DFT results

[r²SCAN] CoMn₂Si [F4̄3m], at the lattice parameters of Mn₂CoZn: net spin moment = 2.19 μB per atom
[HSEsol] V₂SnSrO₈ [P3̄m1] (remark: doubtful: the cell's symmetry or starting geometry may have kept it from a lower structure): theoretical energy gap = 4.73 eV
[GGA-PBEsol] BiTi₂ [I4/mmm], P = 6 GPa: DOS near E_F (about ±0.2 eV) = 1.109 states/eV per atom
[HSE] Pb₅SO₈ [P2₁/c]: theoretical energy gap = 3.33 eV